Task: estimate the DFT-r2SCAN result for Pd2Ge [Pnma] (remark: metallic, and in good metals electrons carry most of the heat).
Answer: Pugh's ratio B/G 4.50, longitudinal acoustic velocity 4.50 km/s, shear sound velocity 1.86 km/s, mean sound speed 2.11 km/s, θ_Debye 254 K and minimum lattice thermal conductivity κ_min 0.75 W/mK